compound  symmetry  case  functional  lattice constant a [Å]  lattice constant b [Å]  lattice constant c [Å]  density [g/cm³]  mean distance to the nearest neighbour [Å]  shortest distance from Ni to its first shell of neighbours [Å]
La2NiZn  Amm2  under biaxial strain of -1.5% in the (001) plane  r2SCAN  4.495  3.861  11.67  6.592  2.786  2.615